Simulation summary

With TASK on r²SCAN geometries, we obtain for Si3Ge (P-4m2) with In on 1.56% of the Ge sites (1.9×10²⁰ cm⁻³) (ordered alloy, periodic array of neutral dopants, at the undoped r2SCAN lattice, no spin-orbit coupling) (remark: not checked against measurements; the mass is rough, as the band is strongly mixed) a band velocity relative to the undoped band's (corrected for the array's band folding, at the Fermi surface) of 0.94.
With harmonic transition-state theory on rev-vdW-DF2, we obtain for the reaction NiCp2* → Ni(Cp)* + (Cp)* on Ni-terminated δ-Ni2Si(100) (axes b < a < c) (remark: this method missed its lab check on barriers; DFT didn't follow the whole path; the saddle is mainly another motion than the bond's breaking) a log10 of the forward rate constant in s⁻¹ (200 °C) of 7.1, a log10 of the forward rate constant in s⁻¹ (300 °C) of 8.1, a log10 of the forward rate constant in s⁻¹ (400 °C) of 8.8, a log10 of the backward rate constant in s⁻¹ (300 °C, per site at unit coverages) of -13.7 and a log10 of the reaction probability per collision from the gas (300 °C) of 0.0.
Calculations on a regular Si-N bond near the interface of nitrided SiO2 on Si(001) (1.5 Å into the amorphous SiO2 from interface 1, total charge 0, reaction: Si-N + H2 → Si-H + H-N) with r²SCAN + transition-state theory with a kT/h prefactor (remark: one path at one site in one model; may include a change elsewhere in the stack; the reactants have a lower arrangement; not checked against measurements) yield a log10 of the zero-point-corrected forward rate per second (at 125 °C) of -11.5 and a log10 of the zero-point-corrected forward rate per second (at 400 °C) of -1.3.
With rev-vdW-DF2, we obtain for SiH3SiH2(ads) on TiSi2(021) (C49 structure, Si termination, a < c < b) a net Bader charge on the adsorbate of -0.32 e, a work function change on adsorption (one adsorbate per 1.36 nm²) of -0.20 eV and a highest harmonic wavenumber of the adsorbate of 2115 cm-1.
With transition-state theory on optB88-vdW//r²SCAN+rVV10, we obtain for the reaction N-H* + butanal → N-(butanal·H)* on AlN(0001) with θ(NH2) = 0.75 and θ(NH3) = 0.25 per top-layer Al atom (A = 1.00 nm², P = 10 Pa) (remark: r2SCAN+rVV10 missed its lab check on sticking probabilities; a lower, reacted state exists; the polar slab has an unscreened field; the product can fall back, so it assumes a further step that takes 1 s) a log10 of the net rate per site in s⁻¹, ignoring competing reactions (150 °C) of -16.9, a log10 of the net rate per site in s⁻¹, ignoring competing reactions (250 °C) of -16.6, a log10 of the net rate per site in s⁻¹, ignoring competing reactions (350 °C) of -16.3 and a log10 of the net rate per site in s⁻¹, ignoring competing reactions (450 °C) of -16.2.
With r²SCAN-D4//ωB97X-D3(BJ), we obtain for the reactant complex of the gas-phase ligand exchange Ru(C2H5)Cp(CO)2 + AlCl3 → Ru(C2H5)Cl(CO)2 + AlCpCl2 (singlet) (remark: not checked against measurements) an enthalpy at 298 K relative to the separated reactants of -52.0 kJ/mol.
With DD-PBE0, we obtain for N on O's site in amorphous In-Ga-Zn oxide (In:Ga:Zn = 2:2:1) (at an O site originally bonded to Ga at 1.79 Å, In at 2.10 Å, In at 2.12 Å, Fermi level at the conduction band minimum, against ½N2 and ½O2) (remark: a learned potential made the glass; not checked against measurements, and a related check on crystals missed; a single hole may be bound too weakly; one site in one model) a formation energy (charge 0) of 4.56 eV.
With ωB97M-V//ωB97X-D3(BJ), we obtain for the gas-phase dissociation Hf(CH2SiMe3)Cl3⁻ → Hf(CH2SiMe3)Cl2⁻ + Cl (remark: not checked against measurements) a dissociation energy at 0 K of 5.15 eV.
Calculations on Ru(Ga) in GaAs (charge state +1, free-carrier scattering neglected, defect concentration 1 × 10²⁰ cm⁻³) with PBEsol (partly with r²SCAN force constants) + T-matrix and Boltzmann transport (remark: the same calculation in r2SCAN missed its lab check on dopants that give free carriers; the defect's scattering is probably a little low; from a small supercell, whose images affect the defect strongly) yield a mean phonon-defect scattering rate (0.5 THz) of 0.013 ns⁻¹, a mean phonon-defect scattering rate (1 THz) of 0.23 ns⁻¹, a mean phonon-defect scattering rate (1.5 THz) of 2.8 ns⁻¹, a mean phonon-defect scattering rate (2 THz) of 15 ns⁻¹, a mean phonon-defect scattering rate (3 THz) of 36 ns⁻¹ and a mean phonon-defect scattering rate (4 THz) of 14 ns⁻¹.
With ωB97X-D3(BJ), we obtain for gaseous GeCl2(NMe2)2⁻ (doublet, anion of: dichlorobis(dimethylamino)germane) a Hirshfeld charge on the Ge atom of 0.31 e, a Hirshfeld charge on each Cl atom of -0.38 e, a Hirshfeld charge on each dimethylamido ligand of -0.27 e, a Hirshfeld spin population on the Ge atom of 0.48, a Hirshfeld spin population on each Cl atom of 0.18 and a Hirshfeld spin population on each dimethylamido ligand of 0.08.
Calculations on an H at an O vacancy site in amorphous Ga Zn oxide with Ga and Zn in the atomic ratio 2:1 (defect charge +1, H bridging Ga and Zn at 1.57 and 1.88 Å respectively, H to nearest O 2.61 Å) with r2SCAN meta-GGA (remark: a learned potential made the glass; this method's wavenumbers just missed their lab check) yield a highest harmonic wavenumber of H of 1891 cm-1 and a Bader charge of H of -0.42 e.
With RPBE + Boltzmann transport with electron-phonon scattering, we obtain for B2 YAu (remark: the same calculation in r2SCAN missed its lab check on Hall coefficients for a constant mean free path) an ordinary weak-field Hall coefficient at 295 K (negative if electron-like) of 0.813 ×10⁻¹⁰ m³/C and a phonon-limited Hall mobility at 295 K of 3.6 cm²/(V s).
Calculations on the reaction MoCp2H2 → MoH(C5H5)2* + H* (MoCp2H2 = bis(cyclopentadienyl)dihydridomolybdenum) at a full inhibitor layer of acetylacetone (enol) (bound by Hacac → C5H7O2* + ½ H2; 3.3 per nm²) on bare Mo(110) (1.54 nm² cell, gas at 10 Pa) with transition-state theory on r²SCAN+rVV10 (remark: not checked against measurements; a structure isn't fully relaxed; from a constrained structure, not a true saddle; the final products' energy is unknown; the top may be a constrained point on the way into the layer; with estimated vibrations) yield a log10 of the net rate per site in s⁻¹, ignoring competing reactions (150 °C) of -64.4, a log10 of the net rate per site in s⁻¹, ignoring competing reactions (250 °C) of -52.4 and a log10 of the net rate per site in s⁻¹, ignoring competing reactions (350 °C) of -44.1.
With GGA-PBEsol, we obtain for a single Sn adatom on clean MgO(100) (unreacted adsorbed state) (remark: the same calculation in r2SCAN+rVV10 missed its lab check; the program warned about an electronic state) a binding energy against the free atom (positive if bound) of 1.40 eV.
With rev-vdW-DF2, we obtain for Ta((CH3)3CNH2)(NH2) adsorbed on N-terminated ε-TaN(10-11) a net Bader charge on the adsorbate of 0.85 e, a work function change on adsorption (one adsorbate per 1.12 nm²) of -1.63 eV and a highest harmonic wavenumber of the adsorbate of 3420 cm-1.
With optB88-vdW//rev-vdW-DF2, we obtain for the elementary step CH2OH* → HCHO* + H* on the Si-terminated (011) surface of PtSi (axes b < a < c) (remark: the same calculation in rev-vdW-DF2 missed its lab check) an activation barrier from the adsorbed reactant of 0.89 eV.
Calculations on Gd on Ge's site in GeSi3 in P-4m2 (an ordered alloy) with r²SCAN with HSE06 band edges (remark: a further charge may be stable; this method missed its lab check) yield a highest stable charge of 1 e and a lowest stable charge of -1 e.
With scalar-relativistic r²SCAN, we obtain for an isolated neutral Co–Xe atom pair (for the lowest-energy unrestricted determinant found) an expectation value of S² (0.7 Å apart) of 0.76, an expectation value of S² (0.8 Å apart) of 0.75, an expectation value of S² (0.9 Å apart) of 0.75, an expectation value of S² (1 Å apart) of 0.75, an expectation value of S² (1.1 Å apart) of 0.75 and an expectation value of S² (1.2 Å apart) of 0.75.
With RPBE on rescaled rev-vdW-DF2 geometries, we obtain for ferromagnetic Co(0001) with one Co atom at a depth of 4.0 Å replaced by Ru (remark: the same calculation in rev-vdW-DF2 missed its lab check on pure metals) a substitution energy (Ru taken from solid Ru, Co returned to ferromagnetic solid Co) of 0.67 eV.
Calculations on the gas-phase abstraction SiHCl3 + SiH3 → SiHCl2 + SiH3Cl with PBE0-D3(BJ)//ωB97X-D3(BJ) yield a reaction enthalpy at 298 K of 5.1 kJ/mol.
With HISS, we obtain for V_O near the a-Al2O3/a-In3GaZn2O8 interface (a-In3GaZn2O8 side of interface 2, d = 6.7 Å) (remark: one site in one model; one charge is only metastable; the glass itself may hold the carrier; the defect moves or rebonds away from this site; a lower structure may be missing; the same calculation in HSE06 missed its lab check) a transition level above valence band of amorphous In3GaZn2O8 (+2/0) of 3.55 eV.
With a collision-limit estimate on PBE0-D3(BJ), we obtain for the gas-phase reaction [GeMe2]2 → 2 GeMe2 (remark: not checked against measurements; a structure keeps a stray imaginary mode) a log10 of an upper bound on the high-pressure rate constant in s⁻¹ (200 °C) of 0.0, a log10 of an upper bound on the high-pressure rate constant in s⁻¹ (300 °C) of 3.2 and a log10 of an upper bound on the high-pressure rate constant in s⁻¹ (400 °C) of 5.4.
With rev-vdW-DF2, we obtain for the reaction Ni(tmeda)(C2H5)Cl* + H* → Ni(tmeda)Cl* + C2H6* on Al/Ni-terminated NiAl(110) (tmeda: tetramethylethylenediamine) (remark: this method puts whole depositions too far uphill) a reaction energy (each species adsorbed separately) of -1.47 eV.
Calculations on an ordered monolayer of the phosphonic acid C4H11O3P (R-PO(OH)2 → RPO3H* + ½ H2, R = butyl) on clean Cu(111) (3.64 molecules per square nanometre, with 1 in the computational cell) with BEEF-vdW on rev-vdW-DF2 geometries (remark: not checked against measurements) yield a reaction energy per molecule (from the uncoated surface and the gas, negative if favourable) of -1.04 eV and a work function of the uncoated surface of 4.99 eV.